MgLi2SiS4 [Aem2, No. 39] | LDA | ΔHf -1.11 eV per atom
Rh6AgAuZn4 [I4/mmm, No. 139] | HSE06 (remark: doubtful: it includes the strain energy of another functional's geometry) | ΔHf -0.23 eV per atom
ordered CuIn0.5Al0.5Se2 [Aem2, No. 39] | rev-vdW-DF2 (remark: doubtful: it includes the strain energy of another functional's geometry) | ΔHf -0.48 eV per atom
BaGe2 [P6/mmm, No. 191] | rev-vdW-DF2 | ΔHf -0.53 eV per atom